amorphous indium gallium zinc oxide with an atomic ratio of In:Ga:Zn = 1:3:6, Zn atom (neighbours O at 1.95, 2.03, 2.09, 2.09 and 2.21 Å; nearest metal Zn at 2.67 Å; 2.82 Å from the defect) at interstitial H (charge +1; as a hydroxyl; nearest metals Zn at 2.4 Å, Zn at 2.5 Å, Zn at 2.6 Å, Zn at 2.8 Å and Zn at 2.9 Å) by HSE06 on r2SCAN geometries (remark: such values missed their lab check; a learned potential made the glass; includes a lasting rearrangement of the glass) => quadrupole coupling C_Q of ⁶⁷Zn 2.8 MHz, field-gradient asymmetry η 0.50
amorphous InGaZnO4 (cooled at 270 K/ps), Zn atom (bonded to 4 O; 2.99 Å from the defect) at an O vacancy holding one H (charge -1; as H on metal; the missing O was bonded to 2 In and 1 Ga; nearest metals Zn at 1.7 Å, In at 2.0 Å, In at 2.5 Å, Zn at 3.0 Å and Ga at 3.5 Å) by LAK on r2SCAN geometries (remark: such values missed their lab check; a learned potential made the glass; it may ionize in a larger cell; metals trap two of the electrons, and in HSE06 such forms are almost never as stable as charge +1) => quadrupole coupling C_Q of ⁶⁷Zn 23.7 MHz
amorphous indium gallium zinc oxide with an atomic ratio of In:Ga:Zn = 1:1:2, Zn atom (bonded to 4 O; 3.30 Å from the defect) at an O vacancy holding one H (charge -1; as H on metal; the missing O was bonded to 2 In and 2 Zn; nearest metals In at 1.7 Å, Zn at 1.9 Å, Zn at 2.0 Å, Zn at 2.6 Å and Zn at 3.3 Å) by HSE06 on r2SCAN geometries (remark: such values missed their lab check; a learned potential made the glass; it may ionize in a larger cell; metals trap two of the electrons, and in HSE06 such forms are almost never as stable as charge +1; includes a lasting rearrangement of the glass) => quadrupole coupling C_Q of ⁶⁷Zn -9.3 MHz
amorphous InZnO_x (In/Zn = 1/1), Zn atom (bonded to 4 O; 3.47 Å from the defect) at interstitial H (charge -1; as a hydroxyl; nearest metals Zn at 2.4 Å, Zn at 2.6 Å, Zn at 2.7 Å, Zn at 2.7 Å and Zn at 2.9 Å) by LAK on r2SCAN geometries (remark: such values missed their lab check; a learned potential made the glass; it may ionize in a larger cell; metals trap two of the electrons, and in HSE06 such forms are almost never as stable as charge +1; includes a lasting rearrangement of the glass) => quadrupole coupling C_Q of ⁶⁷Zn -31.5 MHz
amorphous InZnO_x (In/Zn = 1/3), Zn atom (bonded to 4 O; 3.27 Å from the defect) at interstitial H (charge -1; as a hydroxyl; nearest metals In at 2.3 Å, Zn at 2.4 Å, Zn at 2.6 Å, In at 2.7 Å and Zn at 2.7 Å) by r2SCAN (remark: such values missed their lab check; a learned potential made the glass; it may ionize in a larger cell; metals trap two of the electrons, and in HSE06 such forms are almost never as stable as charge +1) => quadrupole coupling C_Q of ⁶⁷Zn -14.3 MHz, field-gradient asymmetry η 0.85
amorphous indium gallium zinc oxide with an atomic ratio of In:Ga:Zn = 3:1:2, Zn atom (bonded to 4 O; 3.30 Å from the defect) at interstitial H (charge -1; as H on metal; nearest metals Ga at 1.6 Å, Zn at 2.1 Å, In at 3.1 Å, Zn at 3.2 Å and In at 3.3 Å) by HSE06 on r2SCAN geometries (remark: such values missed their lab check; a learned potential made the glass; usually not the lowest form at this charge; includes a lasting rearrangement of the glass) => quadrupole coupling C_Q of ⁶⁷Zn -7.6 MHz
amorphous In-Ga-Zn oxide (In:Ga:Zn = 2:1:2), Zn atom (bonded to 5 O; 3.38 Å from the defect) at interstitial H (charge +1; as a hydroxyl; nearest metals Ga at 2.3 Å, Zn at 2.4 Å, Ga at 2.5 Å, Ga at 2.9 Å and In at 3.3 Å) by LAK on r2SCAN geometries (remark: such values missed their lab check; a learned potential made the glass; includes a lasting rearrangement of the glass) => quadrupole coupling C_Q of ⁶⁷Zn -19.4 MHz
amorphous indium gallium zinc oxide with an atomic ratio of In:Ga:Zn = 1:1:4, Zn atom (bonded to 4 O; to 5 O without the defect; 2.12 Å from the defect) at an O vacancy (charge 0; the missing O was bonded to 4 Zn; nearest metals Zn at 1.7 Å, Zn at 1.8 Å, Zn at 2.0 Å, Zn at 2.1 Å and Zn at 2.8 Å) by r2SCAN (remark: such values missed their lab check; a learned potential made the glass) => quadrupole coupling C_Q of ⁶⁷Zn 15.1 MHz, field-gradient asymmetry η 0.76
amorphous indium gallium zinc oxide with an atomic ratio of In:Ga:Zn = 1:3:2, Zn atom (bonded to 4 O; 3.77 Å from the defect) at an O vacancy (charge 0; the missing O was bonded to 3 Ga; nearest metals Ga at 1.4 Å, Ga at 1.7 Å, Ga at 2.1 Å, Ga at 3.5 Å and Ga at 3.5 Å) by LAK on r2SCAN geometries (remark: such values missed their lab check; a learned potential made the glass) => quadrupole coupling C_Q of ⁶⁷Zn 28.1 MHz
amorphous GaZnO_x (Ga/Zn = 1/5), Zn atom (with a share of the trapped electrons; neighbours O at 1.92, 1.96 and 2.31 Å; nearest metal Ga at 2.60 Å; 1.61 Å from the defect) at an O vacancy (charge 0; the missing O was bonded to 1 Ga and 2 Zn; nearest metals Ga at 1.6 Å, Zn at 1.6 Å, Zn at 1.7 Å, Zn at 3.2 Å and Ga at 3.3 Å) by LAK on r2SCAN geometries (remark: such values missed their lab check; a learned potential made the glass) => quadrupole coupling C_Q of ⁶⁷Zn 28.3 MHz, field-gradient asymmetry η 0.12